{"compound": "hexagonal titanium diboride", "system": "W atom occupying a Ti lattice site (W_Ti), 1 of 8 replaced", "method": "r2SCAN", "cell length a [Å]": 3.033, "lattice constant c [Å]": 3.212, "average bond length at the dopant site (12 nearest neighbors) [Å]": 2.385, "lattice volume change on a per-atom basis [%]": -0.134}
{"compound": "ordered Al0.75Ga0.25P", "space_group": "P-43m", "system": "neutral Al antisite on the P site (Al_P), pure-element reservoirs, 32-atom supercell", "method": "PBEsol", "remark": "doubtful: it includes the strain energy of another functional's geometry", "E_form [eV]": 4.1}
{"compound": "In2PO5", "space_group": "P-1", "system": "As substituting for O (site 1 of 5), 1 in 20", "method": "PBE", "calculated width of the largest electronic gap close to EF [eV]": 0.899, "calculated electronic gap between occupied and empty levels [eV]": 0.149}
{"compound": "InAl2Sb3", "space_group": "Imm2", "method": "PBE+D3(BJ)", "calculated VBM–CBM gap [eV]": 0.8}
{"compound": "InNaF4", "space_group": "R-3m", "system": "(11-20) facet, 5.8 Å thick layer", "method": "SevenNet-0 (machine-learned potential)", "surface energy per unit area [J/m^2]": 0.2}
{"compound": "HfOS", "space_group": "P213", "system": "(001) surface, 8.4 Å film", "method": "MACE-MPA-0 (machine-learned potential)", "surface energy per unit area [J/m^2]": 1.4}
{"compound": "rock salt scandium nitride", "space_group": "Fm-3m", "system": "(001) facet, 13.6 Å thick layer", "method": "PBE", "mean nearest-neighbour distance [Å]": 2.216, "separation of the film's two opposite outermost atomic planes [Å]": 11.20, "shortest interatomic distance [Å]": 2.184}
{"compound": "Ga2S2Se", "space_group": "Imm2", "system": "(100) surface, 5.6 Å film", "method": "HSE06@PBE", "calculated VBM–CBM gap [eV]": 2.7}
{"compound": "ordered Hf0.5Ti0.5Ge", "space_group": "Amm2", "system": "(010) facet, 3.8 Å thick layer", "method": "MACE-MPA-0 (machine-learned potential)", "remark": "doubtful", "surface energy per unit area [J/m^2]": 1.5}
{"compound": "NbTaAg2O6", "space_group": "R3", "method": "PBEsol", "bulk elastic modulus [GPa]": 172}
{"compound": "rock-salt LiCl", "space_group": "Fm-3m", "system": "(110) surface, 3.6 Å film", "method": "PBEsol", "ionization energy [eV]": 7.0}
{"compound": "ordered NiGe0.5Si0.5", "space_group": "Pmc21", "system": "(010) facet, 16.9 Å thick layer", "method": "PBE", "remark": "doubtful: it includes the strain energy of another functional's geometry", "surface energy per unit area [J/m^2]": 1.9}